formula; case; method; remark; result
amorphous In-Ga mixed oxide with a molar In-to-Ga ratio of 1:1; "O atom (bonded to 2 In and 1 Ga; 2.91 Å from the defect) at an O vacancy holding two H (charge 0; as two H on metals; the missing O was bonded to 1 In and 2 Ga; nearest metals Ga at 1.9 Å, Ga at 2.0 Å, In at 2.2 Å, In at 3.5 Å and Ga at 3.7 Å)"; r2SCAN; "such values missed their lab check; a learned potential made the glass"; "¹⁷O C_Q 3.76 MHz; EFG asymmetry parameter η 0.07"
RuF3* on mixed Ru/Si-terminated RuSi(110) (CsCl structure); -; r²SCAN+rVV10//rev-vdW-DF2; the same calculation in rev-vdW-DF2 missed its lab check on binding energies; "ΔG of adsorption at 200 °C and a pressure of 10 Pa, harmonic adsorbate model -2.37 eV; ΔG of adsorption at 300 °C and a pressure of 10 Pa, harmonic adsorbate model -2.06 eV; ΔG of adsorption at 400 °C and a pressure of 10 Pa, harmonic adsorbate model -1.75 eV"